Calculated properties

## GaCl3 (space group P-1), at 3 GPa
rVV10 results
calculated bandgap energy: 3.10 eV